Calculated properties

BH$_2$* on F-precovered Mo(110), 10.7 F nm⁻², supercell area of 1.12 nm² by optB88-vdW//rev-vdW-DF2 (remark: the same calculation in rev-vdW-DF2 missed its lab check on clean surfaces; the layer rearranges into a higher form than its reference, and a lower one may exist; the layer has a lower arrangement that the search missed) => formation energy with BH$_3$(g) and H$_2$(g) as reference states -2.08 eV, adsorption energy relative to that on the clean surface (positive = destabilized) 0.22 eV
interstitial O in amorphous InGaZnO4 (cooled at 270 K/ps), at a site where it rests at charge 0 as a peroxide ion, with O bonded to Ga at 1.95 Å, Zn at 2.02 Å, and O bonded to Zn at 1.95 Å, In at 2.15 Å, Fermi level at the conduction band minimum, against ½O2 by HSE (remark: a learned potential made the glass; not checked against measurements, and a related check on crystals missed; a single hole may be bound too weakly; one site in one model) => ΔE$_f$ (charge -1) 0.05 eV
incoming O atom adsorbed on Ru(0001) with 2.9 C$_2$H$_5$ per nm² already on the surface, supercell area of 1.02 nm² by rev-vdW-DF2 (remark: this method missed its lab check on clean surfaces; the search may have missed a lower arrangement of the layer) => formation energy with H$_2$O(g) and H$_2$(g) as reference states -0.60 eV, adsorption energy relative to that on the clean surface (positive = destabilized) 0.04 eV
cyclo-C(CHCH$_2$)CHCHCHCH adsorption structure on Ir(111) by optB88-vdW//rev-vdW-DF2 (remark: the same calculation in rev-vdW-DF2 missed its lab check) => formation energy with CH$_4$(g) and H$_2$(g) as reference states 5.17 eV
Rh(cod)Cp adsorbed on Rh(111) precovered with 5.1 H per nm², 1.57 nm² cell, cod: 1,5-cyclooctadiene by r2SCAN+rVV10//rev-vdW-DF2 (remark: the same calculation in rev-vdW-DF2 missed its lab check on clean surfaces; the slab's lower magnetic state isn't used) => formation energy (against Rh(cod)Cp(g)) -1.90 eV, adsorption energy relative to that on the clean surface (positive = destabilized) 0.03 eV